First-principles data

Q: What does LAK on r²SCAN geometries give for ZnSe:In (F-43m, [In] = 1.4×10²¹ cm⁻³, 6.25% of the Zn sublattice) (periodically repeated neutral dopants, lattice constants fixed at the undoped r2SCAN values, no SOC) (remark: not checked against measurements; a negative gap means that bands overlap; its carriers are neither clearly free nor bound)?
A: The calculated doped-supercell band gap (filled to empty bands, sampled k-points) is -0.186 eV.